{"compound": "low-density amorphous structure of InGaZnO₄ at 5.24 grams per cubic centimetre", "system": "O atom (bonded to 2 In and 1 Ga at 1.83 to 2.13 Å), defect-free, quenched sample 4", "method": "LAK on r2SCAN geometries", "remark": "such values missed their lab check; a learned potential made the glass", "quadrupole coupling C_Q of ¹⁷O [MHz]": 4.63}